{"formula": "cubic BAs", "sg": "F-43m", "case": "Mg on B's site, charge -1", "xc": "r2SCAN + T-matrix", "remark": "not checked against measurements", "first (lowest) phonon-scattering resonance frequency, from phase shifts, whether sharp or broad [THz]": 3.3}
{"formula": "rhombohedral GaInO4Zn", "sg": "No. 160", "case": "B interstitial defect (B_i), modeled as ordered, charge state q = +3", "xc": "PBEsol (partly with r2SCAN force constants) + T-matrix", "remark": "not checked against measurements; the defect's scattering is probably a little low; a charged defect's resonance can depend on the cell's size; the real, disordered material conducts heat much less well", "first (lowest) phonon-scattering resonance frequency, from phase shifts, whether sharp or broad [THz]": 1.9}
{"formula": "3C-CSi", "sg": "No. 216", "case": "Si-site Sb (Sb_Si), charge state +1", "xc": "PBEsol (partly with r2SCAN force constants) + T-matrix", "remark": "not checked against measurements; the defect's scattering is probably a little low; a charged defect's resonance can depend on the cell's size; from a small supercell, whose images affect the defect strongly", "first (lowest) phonon-scattering resonance frequency, from phase shifts, whether sharp or broad [THz]": 4.7}
{"formula": "sapphire (Al2O3)", "case": "Al-site Sc (Sc_Al), -1 charge state with 1 unpaired e⁻", "xc": "r2SCAN + T-matrix", "remark": "not checked against measurements; the defect's scattering is probably a little low; a charged defect's resonance can depend on the cell's size; leaves out scattering by the defect's spin or reorientation", "first (lowest) phonon-scattering resonance frequency, from phase shifts, whether sharp or broad [THz]": 5.8}
{"formula": "cubic BP", "case": "B-site W (W_B), q = +1, spin state 2S = 2", "xc": "PBEsol (partly with r2SCAN force constants) + T-matrix", "remark": "not checked against measurements; leaves out scattering by the defect's spin or reorientation; from a small supercell, whose images affect the defect strongly", "first (lowest) phonon-scattering resonance frequency, from phase shifts, whether sharp or broad [THz]": 2.5}
{"formula": "c-BN", "case": "B-site As (As_B), neutral charge state", "xc": "HSE06 (partly with r2SCAN force constants) + T-matrix", "remark": "not checked against measurements; from a small supercell, whose images affect the defect strongly", "first (lowest) phonon-scattering resonance frequency, from phase shifts, whether sharp or broad [THz]": 7.0}
{"formula": "Si-I", "case": "substitutional F impurity (F_Si), charge state +1, F relaxed off-center", "xc": "PBEsol (partly with r2SCAN force constants) + T-matrix", "remark": "not checked against measurements; from a small supercell, whose images affect the defect strongly; rough, as an atom is too loosely held to be harmonic", "first (lowest) phonon-scattering resonance frequency, from phase shifts, whether sharp or broad [THz]": 1.4}